First-principles data

formula & space group & case & method & remark & result \\
\hline
dissociation of adsorbed Mo(CO)3 into adsorbed Mo(CO)2 and CO on the Si-terminated (112) surface of tetragonal MoSi2 & - & - & rev-vdW-DF2 & - & TS Mo···C distance (bond cleavage) 2.31 angstrom; modulus of the imaginary harmonic frequency of the transition structure on a rigid slab 119 1/cm; net QTAIM charge on the adsorbate in the transition state -0.41 e; zero-point energy correction to the forward activation energy -0.04 eV \\
Si3N4 on polar GaN surfaces & - & N atom (bonded to 2 Si at 1.61 to 1.64 Å with an angle of 142°; 2.7 Å from the defect's centre; 3.5 Å into the amorphous Si3N4 from the interface at the Ga face (0001) of GaN) at an N vacancy (charge 0; spin moment 1 μB; 5.1 Å into the amorphous Si3N4 from the interface at the Ga face (0001) of GaN) in a stack & HSE06 ΔSCF & atoms' shifts narrowly missed their lab check; one small model of the interface; the mean of any spin-split line; includes a wider rearrangement of the stack; atoms move off their sites & XPS binding-energy shift of N 1s from the same atom's defect-free value -2.05 eV \\
bixbyite In2O3 & Ia-3 & Na on In's site, in its lowest form at each charge & HSE06 hybrid DFT & not checked against measurements & defect relaxation volume for q = 0 2.7 Å³; lower bound over defect orientations of the formation energy change per unit tensile biaxial strain in the (001) plane, defect charge 0 -98 meV/%; (dE_f/dε_∥)_max over orientations, (001) biaxial strain, tension positive, q = 0 92 meV/%; minimum ∂E_form/∂ε over orientations, uniaxial tension along [110] with lateral relaxation, charge state 0 -33 meV/%; strain derivative of the defect formation energy for uniaxial stress along [110] (tensile strain positive), charge state 0, maximum over defect orientations 74 meV/% \\
gas-phase reaction SiH3(OtBu) → SiH2(OtBu) + H & - & - & PBE0-D3(BJ) & - & Si-H internuclear distance to the outgoing ligand in the undissociated reactant 1.490 angstrom; cumulative Wiberg-Mayer bond order of the leaving ligand to the remaining fragment 0.91; relaxed force constant of the bond that breaks 274 N/m; Bader charge of the leaving ligand in the reactant -0.69 e; electronic bond dissociation energy without fragment relaxation 384 kJ/mol \\
gas-phase oxidative addition Ru(C2H5)Cp(CO) + H2 → RuH2(C2H5)Cp(CO) & - & - & ωB97M-V//ωB97X-D3(BJ) & this method missed its lab check on activation energies; part of the path wasn't followed, so the barrier may be higher; a lower saddle may exist; one step's saddle wasn't found in DFT & H(TS) − ΣH(isolated starting reactants) at 298 K for step 1 of 2 on the singlet path 58.7 kJ/mol \\
amorphous InGaZnO4 of low density (5.24 g/cm³) & - & O atom (bonded to 1 In, 2 Ga and 1 Zn; to 1 In, 1 Ga and 2 Zn without the defect; 3.51 Å from the defect) at interstitial H (charge -1; as a hydroxyl; nearest metals In at 2.6 Å, Zn at 2.6 Å, Ga at 3.0 Å, Ga at 3.0 Å and Ga at 3.1 Å) & LAK on r2SCAN geometries & such values missed their lab check; a learned potential made the glass; metals trap two of the electrons, and in HSE06 such forms are almost never as stable as charge +1 & C_Q(¹⁷O) -2.30 MHz \\
V_O in a-In-Ga-Zn-O (In:Ga:Zn = 3:2:1) & - & realization no. 2 of the 174-atom cell, electron chemical potential at the CBM, atomic reference ½O2 & DD-PBE0 & a learned potential made the glass; not checked against measurements & minimum formation energy among the sites for charge 0 1.57 eV \\
interstitial O in amorphous In-Ga-Zn oxide (In:Ga:Zn = 1:3:2) & - & at a site where it rests at charge 0 as a peroxide ion, with O bonded to Zn at 2.06 Å, In at 2.16 Å, Zn at 2.17 Å, and O bonded to Zn at 1.94 Å, Zn at 1.99 Å, Fermi level at the conduction band minimum, against ½O2 & r2SCAN meta-GGA & a learned potential made the glass; not checked against measurements, and a related check on crystals missed; one site in one model & E_form, charge state 0 1.11 eV; E_form, charge state -2 -1.08 eV \\
hydroxylated (101) surface of α-cristobalite SiO2, 4.9 OH nm⁻², all single silanols & - & reaction O-WF5* + NH3 → O-WF4(NH2)* + HF (co-reactant's ligand exchange; following O-H* + WF6 → O-WF5* + HF; the grafted W is bonded to one O of the surface), surface supercell of 1.63 nm² & transition-state theory on RPBE//r2SCAN+rVV10 & r2SCAN+rVV10 missed its lab check on barriers; a higher saddle may lie on the way; a lower path may exist; the products lie above the transition state & log10(rate/s⁻¹) per free site from the gas at 1 Torr, 100 °C -11.5; log10(rate/s⁻¹) per free site from the gas at 1 Torr, 200 °C -8.9; log10(rate/s⁻¹) per free site from the gas at 1 Torr, 300 °C -7.2; log10(rate/s⁻¹) per free site from the gas at 1 Torr, 400 °C -5.9 \\
C15 Laves phase BaPd2 & Fd-3m & r2SCAN structure & r2SCAN meta-GGA & - & average carrier speed at the Fermi level 4.60 ×10⁵ m/s \\
FeSi-type RuSi & P2_13 & interstitial C atom & r2SCAN meta-GGA & - & nearest-neighbour distance dNN of C (neighbour: Si), charge 0 1.79 angstrom \\
the gas-phase ion-pair formation e⁻ + ZnEt2(AsH3) → ZnEt(AsH3)⁺ + C2H5⁻ + e⁻ & - & - & PBE0-D3(BJ)//ωB97X-D3(BJ) & not checked against measurements & Eth (thermochemical, 0 K) 8.50 eV \\
gaseous Ru(C2Me2)(CO)4⁺ & - & doublet, cation of: (2-butyne)tetracarbonylruthenium & ωB97X-D3(BJ) & - & Hirshfeld charge q(Ru) 0.32 e; Hirshfeld charge on the 2-butyne ligand 0.28 e; lowest Hirshfeld charge on any carbonyl ligand 0.08 e; most positive Hirshfeld charge on a single CO ligand 0.12 e; Hirshfeld Nα − Nβ for the Ru atom 0.64; Hirshfeld spin population on the 2-butyne ligand 0.09 \\
CaPdSn & Pnma & r2SCAN structure, axes b < a < c & LAK & - & ρ₀λ product along a (constant mean free path approximation) 29.0 ×10⁻¹⁶ Ω m²; ρ₀λ product along b (constant mean free path approximation) 17.3 ×10⁻¹⁶ Ω m²; resistivity–mean free path product for transport along c, constant-λ approximation 17.6 ×10⁻¹⁶ Ω m²; ρλ product (constant mean free path, from the direction-averaged conductivity) 20.2 ×10⁻¹⁶ Ω m² \\
gas-phase dissociative ionization e⁻ + AlMe(tBu) → AlMe + tBu⁺ + 2 e⁻ & - & - & CCSD(T)//ωB97X-D3(BJ) & not checked against measurements & Eth (thermochemical, 0 K) 8.13 eV \\
alpha-Al2O3 & R-3c & vacancy of Al, in its lowest form at each charge & DD-r2SCAN & not checked against measurements & relaxation volume of the defect with charge -2, electron chemical potential at the VBM 5.1 Å³; relaxation volume for q = -2, EF at the CBM -11.0 Å³ \\